DFT results

Crystal  Symmetry  Theory  Nearest neighbours (Ta–N) [Å]  Nearest neighbours (Mg–N) [Å]  Nearest neighbours (In–N) [Å]
Mg2InTaN4  I-42m  r2SCAN  1.95  2.09  2.17